DFT results

r2SCAN run on FeTa8(100) slab in I4/mmm, no. 139 finished: work function = 3.9 eV
AMSET without the carriers' screening of phonons (r²SCAN's bands fitted to HSE06's, with spin-orbit coupling) run on InZnAgSe3 in Cm, no. 8 finished: mobility of electrons at 600 K by AMSET = 239 cm²/(V s), peak power factor with electrons at 600 K by AMSET = 5.2 μW/(cm K²), Seebeck coefficient with 10¹⁹ electrons per cm³ at 600 K by AMSET = -140 μV/K, peak figure of merit with electrons at 600 K for an assumed lattice = 0.26, mobility of electrons at 600 K by AMSET along the second-best axis = 236 cm²/(V s), rate at which polar phonons scatter electrons in the pure crystal at 600 K = 54.1 per ps